{"formula": "Ge6SiO8", "sg": "#216", "xc": "r²SCAN", "magnetization M [μB/atom]": 0.0}